Calculations on the aqueous cleavage of the Si-N bond of SiF3-NHSiH3 (a cluster model of silicon nitride) by water (1 further explicit water, in pure water, associative path) with PBE0-D3(BJ)/SMD//B3LYP-D4 (remark: this method missed its lab check) yield a Gibbs energy change ΔG for forming the prereaction complex from the separated reactants at 25 °C of 14.9 kJ/mol, a ΔG‡(TS1) vs. separated reactants (Si–O formation, 25 °C) of 21.4 kJ/mol, a relative free energy ΔG of the adduct IM1 at 25 °C (separated reactants taken as zero) of 13.9 kJ/mol, a Gibbs energy ΔG at 25 °C of transition state 2 (2 hydrogen transfers) referenced to infinitely separated reactants of 55.7 kJ/mol, a G(INT2, adduct) − G(separated reactants) at 25 °C of -18.3 kJ/mol and a free energy of the product complex with respect to the isolated reactants at 25 °C of -39.5 kJ/mol. With PBE0-D3(BJ)/SMD//B3LYP-D4, we obtain for the aqueous cleavage of the Si-P bond of SiH2(OH)-PH2 (a cluster model of phosphorus-doped silicon) by OH⁻ with N(CH3)4⁺ (associative mechanism, 3 additional explicit waters, preformed etchant complex at 1 mol/L) (remark: this method missed its lab check) a Gibbs energy change ΔG for forming the prereaction complex from the separated reactants at 25 °C of -20.4 kJ/mol, a ΔG‡(TS1) vs. separated reactants (Si–O formation + H transfer, 25 °C) of 37.2 kJ/mol, a relative free energy ΔG of the adduct IM1 at 25 °C (separated reactants taken as zero) of -1.8 kJ/mol, a ΔG of the second intermediate vs. separated reactants (bond broken, new group bound to the center, 25 °C) of -29.8 kJ/mol, a TS3 free energy referenced to the free reactants (H transfer, 25 °C) of -25.9 kJ/mol and a free energy of the product complex with respect to the isolated reactants at 25 °C of -72.1 kJ/mol. Calculations on HF2⁻-induced splitting of Ge(SiH3)3-OH (SiGe model cluster) at its Ge–O bond under aqueous conditions (explicit solvation by 3 further H2O, 1 mol dm⁻³ etchant, by an associative mechanism) with PBE0-D3(BJ)/SMD//B3LYP-D4 (remark: this method missed its lab check) yield a Gibbs energy change ΔG for forming the prereaction complex from the separated reactants at 25 °C of 18.9 kJ/mol, a free energy of TS1 with respect to the isolated reactants at 25 °C (Ge–F formation with 2 H transfers) of 52.2 kJ/mol, a G_rel of the intermediate (adduct, 25 °C, separated reactants as reference) of 29.9 kJ/mol and a free energy of the product complex with respect to the isolated reactants at 25 °C of 8.8 kJ/mol. Calculations on Si-Cl hydrolysis of Si(SiH3)3-Cl by H2O (halogen-etched Si cluster model, aqueous) (microsolvated by 4 additional waters, in pure water, associative channel) with r²SCAN-D4/SMD//B3LYP-D4 (remark: this method missed its lab check) yield a Gibbs energy change ΔG for forming the prereaction complex from the separated reactants at 25 °C of 27.4 kJ/mol, a ΔG‡(TS1) vs. separated reactants (Si–O formation, 25 °C) of 31.9 kJ/mol, a G_rel of the intermediate (adduct, 25 °C, separated reactants as reference) of 24.2 kJ/mol, a Gibbs free energy ΔG at 25 °C of the second transition state, in which the Si–Cl bond breaks and H is transferred, referenced to infinitely separated reactants of 20.8 kJ/mol and a free energy of the product complex with respect to the isolated reactants at 25 °C of -3.8 kJ/mol. Calculations on the breaking of the Zn-Te bond in a cluster model of ZnTe, Zn(OH)(H2O)2-TeH, on reaction with HCl in the aqueous phase (3 additional explicit water molecules, 1 M preassociated etchant, incoming ligand binds to the metal first) with PBE0-D3(BJ)/SMD//B3LYP-D4 (remark: this method missed its lab check; includes the metal's uptake of water; the metal may hold too few waters) yield a Gibbs energy change ΔG for forming the prereaction complex from the separated reactants at 25 °C of -61.9 kJ/mol, a ΔG‡(TS1) vs. separated reactants (Zn–Cl formation, 25 °C) of -41.7 kJ/mol, a relative Gibbs energy ΔG of the intermediate (bond uncleaved, incoming non-water group bound to the metal, 25 °C, separated reactants as zero) of -79.9 kJ/mol and a free energy of the product complex with respect to the isolated reactants at 25 °C of -32.2 kJ/mol. Calculations on the aqueous cleavage of the Ge-Ge bond of GeH3-GeH3 (a cluster model of germanium) by F⁻ with NH4⁺ (extra explicit H2O: 3, etchant: 1 mol/L, preassociated, pathway: direct, no adduct) with PBE0-D3(BJ)/SMD//B3LYP-D4 (remark: this method missed its lab check) yield a Gibbs energy change ΔG for forming the prereaction complex from the separated reactants at 25 °C of 27.0 kJ/mol, a ΔG_rel of the first intermediate vs. separated reactants, bond broken and new group bonded to the center, 25 °C of 136.1 kJ/mol, a ΔG of the second intermediate vs. separated reactants (bond broken, new group bound to the center, 25 °C) of 141.6 kJ/mol, a TS3 free energy referenced to the free reactants (H transfer, 25 °C) of 151.1 kJ/mol and a free energy of the product complex with respect to the isolated reactants at 25 °C of 73.8 kJ/mol. Calculations on Al–O bond cleavage in Al(OH)2(H2O)-OAl(OH)2(H2O) (a cluster model of Al2O3) by H2O2 in aqueous solution with the reagent's O–O bond left intact (3 extra explicit H2O, [etchant] = 1 M, incoming ligand coordinates to the metal first) with DLPNO-CCSD(T)/CBS//B3LYP-D4 plus ωB97M-V/SMD solvation (remark: this method missed its lab check; includes the metal's uptake of water; the metal may hold too few waters; forms with a further bridge, which can be much lower, were left out) yield a Gibbs energy change ΔG for forming the prereaction complex from the separated reactants at 25 °C of -10.1 kJ/mol, a G_rel of intermediate 2 after coordination of a new non-water ligand to the metal and before bond cleavage (25 °C, reference: separated reactants) of -1.9 kJ/mol and a Gibbs energy of the third activated complex (breaking of the Al-O bond and transfer of H) minus that of the separated reactants at 25 °C of 46.0 kJ/mol. With r²SCAN-D4/SMD//B3LYP-D4, we obtain for H2O2/NH3 oxidation of the Ge-Ge bond in Ge(GeH3)2(OH)-GeH3, a cluster model of germanium, in water (3 more explicit waters, c(etchant) = 1 mol/L, etchant preassembled, oxidation in multiple steps) (remark: this method missed its lab check) a Gibbs energy change ΔG for forming the prereaction complex from the separated reactants at 25 °C of 15.7 kJ/mol, a G_rel of the intermediate (adduct, 25 °C, separated reactants as reference) of 35.3 kJ/mol, a ΔG(TS2) vs. separated reactants (Ge–O formation, Ge–Ge and O–O scission, H transfer, 25 °C) of 65.5 kJ/mol and a free energy of the product complex with respect to the isolated reactants at 25 °C of -340.3 kJ/mol. With ωB97M-V/SMD//B3LYP-D4, we obtain for NH2O⁻-induced splitting of SiH(OH)2-GeH3 (SiGe model cluster) at its Si–Ge bond under aqueous conditions (explicit solvation by 3 further H2O, 1 mol dm⁻³ etchant, by an associative mechanism) (remark: this method missed its lab check) a Gibbs energy change ΔG for forming the prereaction complex from the separated reactants at 25 °C of -27.9 kJ/mol, a ΔG‡(TS1) vs. separated reactants (Si–O formation, 25 °C) of 13.6 kJ/mol, a relative free energy ΔG of the adduct IM1 at 25 °C (separated reactants taken as zero) of -13.0 kJ/mol, a ΔG_TS2 relative to the free reactants (Si-Ge breaking, T = 25 °C) of -9.6 kJ/mol, a ΔG of the second intermediate vs. separated reactants (bond broken, new group bound to the center, 25 °C) of -48.1 kJ/mol and a TS3 free energy referenced to the free reactants (H transfer, 25 °C) of -32.8 kJ/mol. With ωB97M-V/SMD//B3LYP-D4, we obtain for NH3-mediated aqueous Si–O bond hydrolysis in the Si(NH2)2(OH)-OSiH3 cluster model of SiO_xN_y (explicit solvation by 3 further H2O, 1 mol dm⁻³ etchant, by an associative mechanism) (remark: this method missed its lab check) a Gibbs energy change ΔG for forming the prereaction complex from the separated reactants at 25 °C of 27.2 kJ/mol, a ΔG‡(TS1) vs. separated reactants (Si–O formation + H transfer, 25 °C) of 50.1 kJ/mol, a relative free energy ΔG of the adduct IM1 at 25 °C (separated reactants taken as zero) of 16.2 kJ/mol, a free energy of the hydrogen-transfer transition state TS2 with respect to the isolated reactants at 25 °C of 31.5 kJ/mol, a G(INT2, adduct) − G(separated reactants) at 25 °C of -12.2 kJ/mol and a G(TS3, 2 H transfers) − ΣG(isolated reactants) at 25 °C of 33.0 kJ/mol. Calculations on the cleavage of the silicon–bromine bond by aqueous F⁻ on a halogen-etched silicon surface modeled as a Si(SiH3)3–Br cluster (explicit solvation by 6 further H2O, 1 mol dm⁻³ etchant, by an associative mechanism) with LC-ωPBE-D3(BJ)/SMD//B3LYP-D4 (remark: this method missed its lab check) yield a Gibbs energy change ΔG for forming the prereaction complex from the separated reactants at 25 °C of 26.5 kJ/mol, a G_rel of the intermediate (adduct, 25 °C, separated reactants as reference) of -25.0 kJ/mol and a free energy of the product complex with respect to the isolated reactants at 25 °C of -43.4 kJ/mol. With PBE0-D3(BJ)/SMD//B3LYP-D4, we obtain for the aqueous cleavage of the Ti-O bond of TiF3-OSi(OH)3 (a cluster model of a silicate of Ti) by H3PO4 (3 further explicit waters, etchant at 1 mol/L, a path on which the metal first binds the new group) (remark: this method missed its lab check; includes the metal's uptake of water; the metal may hold too few waters; forms with a further bridge, which can be much lower, were left out) a Gibbs energy change ΔG for forming the prereaction complex from the separated reactants at 25 °C of -29.1 kJ/mol, a ΔG‡(TS1) vs. separated reactants (Ti–O formation, 25 °C) of -9.9 kJ/mol, a G(first intermediate) − G(separated reactants) at 25 °C (intermediate with the bond intact and a new non-water group on the metal) of -46.5 kJ/mol, a free energy of the hydrogen-transfer transition state TS2 with respect to the isolated reactants at 25 °C of -28.6 kJ/mol, a G_rel of intermediate 2 after coordination of a new non-water ligand to the metal and before bond cleavage (25 °C, reference: separated reactants) of -28.6 kJ/mol and a Gibbs free energy of TS3 (Ti-O bond cleavage) relative to the separated reactants at 25 °C of 0.1 kJ/mol. Calculations on the wet-etch reaction in which aqueous F⁻ breaks the Si-Si bond of silicon modeled as a SiH(SiH3)2-SiH3 cluster (explicit solvation by 2 further H2O, 1 mol dm⁻³ etchant, by an associative mechanism) with ωB97M-V/C-PCM//B3LYP-D4 (remark: this method missed its lab check) yield a Gibbs energy change ΔG for forming the prereaction complex from the separated reactants at 25 °C of 28.9 kJ/mol, a ΔG‡(TS1) vs. separated reactants (Si–F formation, 25 °C) of 46.0 kJ/mol, a relative free energy ΔG of the adduct IM1 at 25 °C (separated reactants taken as zero) of 37.3 kJ/mol, a relative Gibbs energy of TS2 (Si-Si cleavage, 25 °C, separated reactants = 0) of 91.5 kJ/mol, a ΔG of the second intermediate vs. separated reactants (bond broken, new group bound to the center, 25 °C) of 80.3 kJ/mol and a Gibbs energy at 25 °C of the third activated complex (formation of the Si–O bond and transfer of hydrogen) taking the separated reactants as zero of 86.4 kJ/mol. Calculations on the aqueous oxidation of the Si-H bond of SiH(CH3)2-H (a cluster model of hydrogen-rich SiC or SiCO) by H2O2 (3 further explicit waters, etchant at 1 mol/L, one-step oxidation) with r²SCAN-D4/SMD//B3LYP-D4 (remark: this method missed its lab check) yield a Gibbs energy change ΔG for forming the prereaction complex from the separated reactants at 25 °C of 26.6 kJ/mol, a Gibbs free energy of the transition state (Si–O and H–O formation, Si–H and O–O cleavage) relative to the separated reactants at 25 °C of 113.0 kJ/mol and a free energy of the product complex with respect to the isolated reactants at 25 °C of -413.2 kJ/mol. With ωB97M-V/C-PCM//B3LYP-D4, we obtain for the aqueous oxidation of the Si-Si bond of SiH(OH)2-SiH3 (a cluster model of silicon) by H2SO5 (3 further explicit waters, etchant at 1 mol/L, its parts already together, one-step oxidation) (remark: this method missed its lab check) a Gibbs energy change ΔG for forming the prereaction complex from the separated reactants at 25 °C of 18.8 kJ/mol, an activation Gibbs energy ΔG‡ with respect to separated reactants, 2 Si–O bonds forming as Si–Si and O–O bonds break, with 3 H transfers, 25 °C of 79.6 kJ/mol and a free energy of the product complex with respect to the isolated reactants at 25 °C of -547.8 kJ/mol. With LC-ωPBE-D3(BJ)/SMD//B3LYP-D4, we obtain for the aqueous cleavage of the Si-Si bond of SiH(OSiH3)2-SiH3 (a cluster model of silicon's native oxide) by HF2⁻ with NH4⁺ (3 further explicit waters, etchant at 1 mol/L, its parts already together, associative path) (remark: this method missed its lab check) a Gibbs energy change ΔG for forming the prereaction complex from the separated reactants at 25 °C of 34.7 kJ/mol, a free energy of TS1 with respect to the isolated reactants at 25 °C (Si–F formation with 2 H transfers) of 54.7 kJ/mol, a G_rel of the intermediate (adduct, 25 °C, separated reactants as reference) of 36.0 kJ/mol, a G_rel of TS2 (Si–Si scission + 2 H transfers, 25 °C, zero at isolated reactants) of 87.8 kJ/mol and a free energy of the product complex with respect to the isolated reactants at 25 °C of -100.4 kJ/mol. Calculations on the wet-etch step in which HF and H3O⁺ in water jointly break the W-O bond of the WO3 cluster model WO2(OH)-OWO2OH (3 additional explicit water molecules, 1 M preassociated etchant, incoming ligand binds to the metal first) with PBE0-D3(BJ)/SMD//B3LYP-D4 (remark: this method missed its lab check; includes the metal's uptake of water; the metal may hold too few waters; forms with a further bridge, which can be much lower, were left out) yield a Gibbs energy change ΔG for forming the prereaction complex from the separated reactants at 25 °C of -3.3 kJ/mol, a ΔG‡(TS1) vs. separated reactants (W–F formation + H transfer, 25 °C) of 11.3 kJ/mol, a relative Gibbs energy ΔG of the intermediate (bond uncleaved, incoming non-water group bound to the metal, 25 °C, separated reactants as zero) of -34.1 kJ/mol and a free energy of the product complex with respect to the isolated reactants at 25 °C of -12.8 kJ/mol. With r²SCAN-D4/SMD//B3LYP-D4, we obtain for the cluster-model (Si10, H-capped, (111)-like) corner Si(OH)-Si bond under oxidation by H2O2 with NH3 in aqueous solution (3 more explicit waters, c(etchant) = 1 mol/L, etchant preassembled, oxidation in multiple steps) (remark: this method missed its lab check) a Gibbs energy change ΔG for forming the prereaction complex from the separated reactants at 25 °C of 4.5 kJ/mol, a ΔG‡(TS1) vs. separated reactants (Si–O formation, 25 °C) of 39.9 kJ/mol, a relative free energy ΔG of the adduct IM1 at 25 °C (separated reactants taken as zero) of 26.5 kJ/mol, a ΔG of the second intermediate vs. separated reactants (bond broken, new group bound to the center, 25 °C) of 65.2 kJ/mol and a free energy of the product complex with respect to the isolated reactants at 25 °C of -481.5 kJ/mol. Calculations on water attack on cluster-modeled SiGe (SiH2(GeH3)-GeH3) with Si-Ge bond rupture in aqueous solution (1 further explicit water, in pure water, direct path with no adduct) with PBE0-D3(BJ)/SMD//B3LYP-D4 (remark: this method missed its lab check) yield a Gibbs energy change ΔG for forming the prereaction complex from the separated reactants at 25 °C of 18.7 kJ/mol, a Gibbs energy at 25 °C of the activated complex (forming Si···O, breaking Si···Ge, transfer of H) minus that of the isolated reactants of 141.6 kJ/mol and a free energy of the product complex with respect to the isolated reactants at 25 °C of -18.7 kJ/mol. With ωB97M-V/C-PCM//B3LYP-D4, we obtain for HF2⁻-induced splitting of GeH(SiH3)2-OH (SiGe model cluster) at its Ge–O bond under aqueous conditions (explicit solvation by 3 further H2O, 1 mol dm⁻³ etchant, by an associative mechanism) (remark: this method missed its lab check) a Gibbs energy change ΔG for forming the prereaction complex from the separated reactants at 25 °C of 22.5 kJ/mol, a relative free energy ΔG of the adduct IM1 at 25 °C (separated reactants taken as zero) of 33.3 kJ/mol, a Gibbs energy ΔG at 25 °C of transition state 2 (2 hydrogen transfers) referenced to infinitely separated reactants of 50.3 kJ/mol, a G(INT2, adduct) − G(separated reactants) at 25 °C of 20.4 kJ/mol and a free energy of the product complex with respect to the isolated reactants at 25 °C of 8.8 kJ/mol. Calculations on the aqueous-phase reaction AlCl2(H2O)-NHAl(OH)2(H2O) + H2O2 breaking the Al-N bond but not the O-O bond of H2O2 (cluster model of AlN) (3 extra explicit H2O, [etchant] = 1 M, incoming ligand coordinates to the metal first) with LC-ωPBE-D3(BJ)/SMD//B3LYP-D4 (remark: this method missed its lab check; includes the metal's uptake of water; the metal may hold too few waters; forms with a further bridge, which can be much lower, were left out) yield a Gibbs energy change ΔG for forming the prereaction complex from the separated reactants at 25 °C of -17.5 kJ/mol, a ΔG‡(TS1) vs. separated reactants (Al–O formation + H transfer, 25 °C) of 19.8 kJ/mol, a relative Gibbs energy ΔG of the intermediate (bond uncleaved, incoming non-water group bound to the metal, 25 °C, separated reactants as zero) of 5.4 kJ/mol, a ΔG_TS2 relative to the free reactants (Al-N breaking, T = 25 °C) of 67.2 kJ/mol and a free energy of the product complex with respect to the isolated reactants at 25 °C of -46.7 kJ/mol. Calculations on the oxidation of the Si–C bond in Si(OSiH3)2(OH)-CH3 (a cluster model of a low-k organosilicate dielectric) by aqueous H2O2 (3 more waters included explicitly, 1 mol dm⁻³ etchant, oxidation proceeds stepwise) with LC-ωPBE-D3(BJ)/SMD//B3LYP-D4 (remark: this method missed its lab check) yield a Gibbs energy change ΔG for forming the prereaction complex from the separated reactants at 25 °C of 27.6 kJ/mol, a G_rel of the intermediate (adduct, 25 °C, separated reactants as reference) of 113.7 kJ/mol, a free energy of the second transition state with respect to the isolated reactants, C–O bond making, Si–C bond breaking, O–O bond breaking and H transfer, 25 °C of 199.8 kJ/mol and a free energy of the product complex with respect to the isolated reactants at 25 °C of -302.3 kJ/mol. Calculations on Si–Si bond cleavage in the silicon cluster model Si(SiH3)2F-SiH3 by OH⁻ in the presence of N(CH3)4⁺ in aqueous solution (associative mechanism, 3 additional explicit waters, preformed etchant complex at 1 mol/L) with ωB97M-V/C-PCM//B3LYP-D4 (remark: this method missed its lab check) yield a Gibbs energy change ΔG for forming the prereaction complex from the separated reactants at 25 °C of 15.7 kJ/mol, a G_rel of the intermediate (adduct, 25 °C, separated reactants as reference) of -18.5 kJ/mol, a free energy of the second transition state (Si–Si bond breaking with hydrogen transfer) with respect to the isolated reactants at 25 °C of 0.6 kJ/mol and a free energy of the product complex with respect to the isolated reactants at 25 °C of -113.6 kJ/mol. Calculations on the aqueous cleavage of the Ge-Ge bond of GeH-Ge at a corner of a ten-atom cage cut from germanium and capped with H, as on a (111) face (a cluster model of germanium) by F⁻ (3 further explicit waters, etchant at 1 mol/L, direct path with no adduct) with LC-ωPBE-D3(BJ)/SMD//B3LYP-D4 (remark: this method missed its lab check) yield a Gibbs energy change ΔG for forming the prereaction complex from the separated reactants at 25 °C of 29.2 kJ/mol, a ΔG(separated reactants → intermediate) at 25 °C, with the bond cleaved and a new substituent on the central atom of 164.3 kJ/mol, a Gibbs free energy ΔG at 25 °C of the second transition state, in which the Ge–O bond forms and hydrogen is transferred, referenced to infinitely separated reactants of 177.6 kJ/mol and a free energy of the product complex with respect to the isolated reactants at 25 °C of 94.5 kJ/mol.